Crystal, Space group, Method, Theoretical band gap [eV]
LiBa4Ga5Se12 (lithium barium gallium selenide), P-42_1c, r²SCANh, 3.00